## unsupported 6-cation-layer (100) slab cleaved from ferroelectric o-HfO₂ (Pca21), polar c axis, 1 × (3 O → 2 N) per 25 Å² cell on each surface
r2SCAN+rVV10 results
remark: not checked against measurements
surface energy (mean of both faces, relative to the crystal and free NH3 and H2O at 0 K): 5.98 J/m^2
relative energy (references: monoclinic P21/c bulk, free NH₃ and free H₂O, 0 K): 1616.8 meV per cation
parent bulk phase energy with the monoclinic (P21/c) bulk set to zero: 44.8 meV per cation
energy to replace 3 O of the bare film with 2 N, using NH₃ and producing H₂O (negative if favored): 6.300 eV
absolute value of the vacuum-level discontinuity across the film: 0.01 eV
IE shift vs. bare film (from bulk E_v, avg. of both faces): -0.18 eV

## freestanding Hf₀.₅Zr₀.₅O₂ membrane with (001) faces and 2 cation layers, derived from the tetragonal P42/nmc polymorph, (a, b, c) = (3.6, 3.6, 5.2) Å for indexing, Hf/Zr/Hf/Zr plane sequence, bare slab, symmetry-restricted
r2SCAN+rVV10 results
remark: not checked against measurements; keeps its phase only while its symmetry is held
surface energy (mean of both faces): 1.56 J/m^2
ΔE vs. bulk monoclinic (P21/c): 1346.8 meV per cation
absolute value of the vacuum-level discontinuity across the film: 0.00 eV

## isolated slab with 3 metal-atom layers built from bulk P21/c ZrO₂ in the (111) orientation, uncovered surfaces
HSE06 on r2SCAN+rVV10 geometries results
remark: not checked against measurements
surface energy (mean of both faces): 1.23 J/m^2
ΔE vs. bulk monoclinic (P21/c): 630.7 meV per cation
absolute value of the vacuum-level discontinuity across the film: 0.00 eV